crystal, space group, case, method, remark, result
tetragonal Fe2B(101) slab, #140, film thickness 6.4 Å, LDA, -, N(E) within ~0.2 eV of EF 0.783 states/eV per atom; near-EF spin polarization -35.16 %; maximum site-projected spin moment 2.671 μ_B
CaBi2, -, "(001)-oriented film, ~9 Å thick, outermost Ca replaced by Sr", vdW-DF-cx, doubtful, N(E) within ~0.2 eV of EF 0.447 states/eV per atom